## TiPtP2Cl2 (P2/m), on the lattice of ZrPtP2Cl2
r²SCAN results
remark: doubtful
DOS near EF (about ±0.2 eV): 0.238 states/eV per atom

## AlBNP (P3m1), biaxially strained by -2% in the (0001) plane
GGA-PBE results
reciprocal of the direction-averaged inverse hole effective mass: 0.394 m₀
E_strain: 13.16 meV per atom
avg. in-plane stress (+ = tension): -9.235 GPa

## TiSiO4 (Cmmm)
GW (G0W0@PBE) results
computed smallest valence-to-conduction band gap at the same k-point: 2.783 eV

## Hf2ZrTiS8 (P-42m)
SevenNet-l3i5 (machine-learned potential) results
remark: without LO-TO splitting
highest Γ-point phonon frequency: 366 cm⁻¹

## PaN (Fm-3m)
GGA-PBEsol results
remark: doubtful
Fermi-surface average of vF: 3.933 10⁵ m/s

## anti-Ruddlesden-Popper Sr4Sb2O (I4/mmm), +6.75% shear strain between [100] and [001]
PBE+D3(BJ) results
computed energy gap: 0.83 eV

## PtAgCuAl (Pmmm), [010] axis strained uniaxially by -0.8%
r²SCAN results
lattice parameter a: 3.585 Å
unit-cell parameter b: 3.867 Å
c-axis lattice parameter: 4.155 Å
crystallographic density Dx: 11.34 g/cm³
average nearest-neighbour interatomic distance: 2.637 Å
minimum distance from Pt to its nearest neighbors: 2.637 Å

## Hf3InN4 (Pm-3m)
GGA-PBEsol results
DOS near EF (about ±0.2 eV): 0.310 states/eV per atom